Simulation summary

1. a-InGaZnO4 (cooling rate 270 K/ps), O atom (bonded to 2 In and 1 Zn; to 2 In and 2 Zn without the defect; 2.23 Å from the defect) at an O vacancy (charge +2; the missing O was bonded to 2 In and 2 Zn; nearest metals In at 2.4 Å, Zn at 2.4 Å, In at 2.4 Å, Zn at 2.5 Å and Zn at 3.2 Å): HSE06 on r2SCAN geometries (remark: such values missed their lab check; a learned potential made the glass) nuclear quadrupole coupling constant C_Q of ¹⁷O 4.85 MHz